Calculations on the band of the bend of OH bonded to two Zn (mixed with the Mo-O stretch of O bonded to Ga and Mo; one mode per cell) at the reacting site before the step O-H* + O-MoO2Cl* → (O)2MoO2* + HCl (earlier: MoO2Cl2 binds at O-H and loses Cl as HCl) on amorphous InGaZnO4 with 6.9 OH per nm² (1.2 nm² cell) with DFT (PBEsol) (remark: not checked against measurements; one small patch, and a learned potential made the glass) yield an out-of-plane IR intensity per cell of 0.7 km/mol.

Calculations on the splitting of surface-bound AlI$_3$ into adsorbed AlI$_2$ and one iodine adatom on the aluminum-terminated (110) face of Al$_3$Ti precovered with 10.0 chlorine atoms per square nanometer (lateral cell area: 1.4 nm²) with optB88-vdW//rev-vdW-DF2 (remark: the same calculation in rev-vdW-DF2 missed its lab check on clean surfaces' barriers; the layer has a lower arrangement that the search missed; the surface itself rearranges; may include a further rebuilding of the surface; it binds differently on the clean surface) yield a difference in gas-referenced transition-state energy between the covered and clean surfaces (covered − clean) of 2.63 eV.

With DFT (r2SCAN), we obtain for P replacing Te adjacent to the Te vacancy in ZnTe (#216) (charge +1, Cs symmetry, atom: the defect's P, with 4 Zn as neighbours) a single-atom spring constant k$_{max}$ along the stiffest direction with all other atoms clamped of 13.2 eV/Å², an on-site force constant along the intermediate principal axis (all other atoms fixed) of 11.6 eV/Å² and an on-site force constant along the softest direction (all other atoms fixed) of 8.98 eV/Å².

Calculations on the reaction AlHI* → AlH* + I* on Al/Cu-terminated η2-CuAl(001) (axes b < c < a) with optB88-vdW//rev-vdW-DF2 (remark: this method puts whole depositions too far uphill) yield a ΔE$_{rxn}$ (species adsorbed separately) of -0.23 eV.

With ωB97M-V/C-PCM//B3LYP-D4, we obtain for the aqueous cleavage of the Si-N bond of Si(NH2)3-NHSi(OH)3 (a cluster model of silicon nitride) by HF with H3O⁺ (3 further explicit waters, etchant at 1 mol/L, its parts already together, associative path) (remark: this method missed its lab check) a Gibbs free energy of TS5 (H transfer) relative to the separated reactants at 25 °C of -124.0 kJ/mol, a Gibbs energy change from the separated reactants to the fifth intermediate (adduct) at 25 °C of -155.3 kJ/mol, a free energy of the sixth intermediate, an adduct, with respect to the isolated reactants at 25 °C of -130.7 kJ/mol and a Gibbs energy of the seventh transition state relative to the separated reactants, Si-N breaks, 25 °C of -107.0 kJ/mol.

Calculations on a Ga atom (bonded to 4 O; 3.84 Å from the defect) at an O vacancy holding two H (charge +2; as one H on metal and a hydroxyl; the missing O was bonded to 1 In, 1 Ga and 1 Zn; nearest metals Ga at 2.0 Å, In at 2.2 Å, Zn at 2.2 Å, Ga at 3.2 Å and Ga at 3.8 Å) in amorphous InGaZnO_x (In/Ga/Zn molar ratio 1/4/1) with HSE06 on r2SCAN geometries (remark: such values missed their lab check; a learned potential made the glass) yield a ⁷¹Ga NMR quadrupolar coupling parameter C_Q of 10.1 MHz.

Calculations on Co diffusion along the coherent interface of Cu(111) with two sheets of h-BN (surface cell ratio 1:1, misorientation 0°, ε1 = 0.7% and ε2 = 0.7% in BN) with r2SCAN+rVV10 (remark: the same calculation in r2SCAN missed its lab check; an idealized interface) yield an activation enthalpy of diffusion in the [-101] direction, including any defect formation enthalpy of 1.48 eV, an activation enthalpy of diffusion in the [1-21] direction, including any defect formation enthalpy of 1.48 eV, a minimum activation energy over directions, referenced to bulk diffusion of -0.63 eV and a Q$_{gb}$,min − Q$_{bulk}$ + E$_{seg}$ of -0.62 eV.

Calculations on AlN (space group P63mc) with 1.39% C occupancy of the Al sites (6.7×10²⁰ C atoms per cm³) (periodic array of neutral dopants, at the undoped r2SCAN lattice, site symmetry m) with DFT (r2SCAN) (remark: not checked against measurements; another form is close in energy, and other methods may prefer it) yield a mean C nearest-neighbour bond length of 1.799 Å, a d$_{min}$(C–NN) of 1.489 Å, a d$_{max}$(C–NN) of 2.707 Å, a C displacement from the substitutional site of 0.60 Å, a spin magnetic moment per dopant atom of 1 Bohr magnetons and an average nearest-neighbor distance of the replaced atom in the undoped crystal of 1.891 Å.

Calculations on an ordered monolayer of the amine C10H6F17N (R-NH2 → RNH2*, R = 1H,1H,2H,2H-perfluorodecyl) on Ag(111) (clean surface) (1-molecule cell, 2.32 molecules/nm²) with rev-vdW-DF2 (remark: this kind of calculation missed its lab check; such changes were mostly too negative) yield a ΔΦ of -0.94 eV.

With LAK with a full core hole on r2SCAN geometries, we obtain for an O atom (neighbours Zn at 1.98 Å (which has 5 O), Zn at 2.08 Å (6 O), In at 2.14 Å (5 O), In at 2.18 Å (5 O)) in amorphous In-Ga-Zn oxide (In:Ga:Zn = 3:1:1) (defect-free, quenched sample 8, 1 eV broadening, energy scale calibrated to ZnO's measured peak) (remark: not checked against measurements; a learned potential made the glass) a maximum cross-section σ$_{max}$ of the 1st of 4 O K-edge absorption peaks of 0.79 Mb, a σ$_{peak}$ (O K-edge, 2nd of 4 peaks) of 0.83 Mb, a σ$_{abs}$ at the 3rd of 4 O K-edge peaks of 0.56 Mb and a σ$_{peak}$ (O K-edge, peak 4 of 4) of 0.35 Mb.

Calculations on an O atom (bonded to 2 In and 1 Zn; to 3 In and 1 Zn without the defect; 3.34 Å from the defect) at interstitial H (charge -1; as a hydroxyl; nearest metals Zn at 2.3 Å, Zn at 2.5 Å, In at 2.8 Å, Zn at 3.3 Å and In at 3.3 Å) in a-InZnO (In:Zn = 1:1) with DFT (r2SCAN) (remark: such values missed their lab check; a learned potential made the glass; it may ionize in a larger cell; metals trap two of the electrons, and in HSE06 such forms are almost never as stable as charge +1) yield a ¹⁷O QCC (C_Q) of 3.94 MHz and an EFG asymmetry parameter η of 0.18.

Calculations on NiCl$_2$_ads + H_ads → NiCl_ads + HCl_ads on the NiSi(010) surface (axes b < a < c) terminated by both Ni and Si with RPBE//rev-vdW-DF2 (remark: the surface itself rearranges) yield an activation energy relative to the separately adsorbed reactants of 1.11 eV.